formula & case & method & remark & result \\
\hline
reaction Ir(C2H4)2(acac)* → Ir(C2H4)2* + acac* on Ir(111) precovered with 5.6 NH per nm² & 1.61 nm² cell, acac: acetylacetonate & RPBE//rev-vdW-DF2 & the layer has a lower arrangement that the search missed; the search may have missed a lower arrangement of the layer; the reactant is unbound in this method, so this means little & activation barrier from the adsorbed reactant 0.31 eV \\
HCOOH(ads) → HCO(ads) + OH(ads) on Ru(10$\bar{1}$5) at an acac precoverage of 1.8 nm⁻² & 1.69 nm² cell, acac: acetylacetonate & r2SCAN+rVV10//rev-vdW-DF2 & the same calculation in rev-vdW-DF2 missed its lab check on clean surfaces' barriers & activation barrier from the adsorbed reactant 0.45 eV; reverse activation barrier from the separately adsorbed products 1.43 eV \\
RhCl3* dissociation to RhCl2* + Cl* on H/Rh(111) with 11.9 H atoms/nm² & surface cell area 1.01 nm² & rev-vdW-DF2 & this method missed its lab check on clean surfaces' barriers & activation barrier from the adsorbed reactant 0.26 eV; energy of the transition state relative to the gas-phase reactant -3.52 eV \\
HCOOH* dissociation into HCO* and OH* on I-precovered Mo(321) (5.4 I/nm²) & A = 1.11 nm² & optB88-vdW//rev-vdW-DF2 & the same calculation in rev-vdW-DF2 missed its lab check on clean surfaces' barriers; the layer rearranges into a higher form than its reference, and a lower one may exist & activation barrier from the adsorbed reactant 0.35 eV; reverse activation barrier from the separately adsorbed products 1.89 eV; energy of the transition state less that on the clean surface, both relative to the gas 1.40 eV \\